mTASK predicts that Ti2N2Se (P-3m1) (at the lattice parameters of Zr2N2Se) has a density of states N(E) averaged over approximately EF ± 0.2 eV of 0.186 states/eV per atom.

r2SCAN+rVV10+SOC gives Si5Ge3Sn2 (R3m) (at 4 GPa) a density of states N(E) averaged over approximately EF ± 0.2 eV of 0.068 states/eV per atom.

GGA-PBEsol gives LiCu6In (P-6m2) a density of states N(E) averaged over approximately EF ± 0.2 eV of 0.232 states/eV per atom, an arithmetic mean of the Voigt and Reuss shear moduli of 44.36 GPa, a VRH Young's modulus of 118.3 GPa, a C11 of 179.4 GPa, a C12 of 102.5 GPa and a C13 of 67.95 GPa.

N12-SX gives ZnMgPtSb (F-43m) (at the lattice parameters of LiMgPtSb) a density of states N(E) averaged over approximately EF ± 0.2 eV of 0.402 states/eV per atom and a Fermi velocity averaged over the Fermi surface of 9.344 10⁵ m/s.